DFT results

According to r2SCAN, the (11-20) surface of InAl3BAs5 (R3m) (3.9 Å film) has an ionization potential of 5.53 eV.
At the PBEsol+D3 level, the (11-20) surface of RbMgSbBr6 (P312) (10.6 Å film) shows an ionization potential of 6.32 eV.
According to PBEsol, Cu substituting for Co in Co2FeSi (Fm-3m) (1 in 16) has a N(E) within ~0.4 eV of E_F of 1.040 states/eV per atom, a degree of spin polarisation around E_F of -64.21 %, a total spin magnetic moment of the cell of 40.66 μB and a largest on-site spin moment of 2.730 μB.
According to r2SCAN, arsenic replacing niobium in D022 niobium trialuminide (I4/mmm) (1-in-9 replacement) has a unit-cell parameter a of 3.852 angstrom, a c of 8.642 angstrom, an average nearest-neighbor distance at the 12-coordinate dopant site of 2.937 angstrom and a ΔV/V (per-atom volumes) of 1.696 %.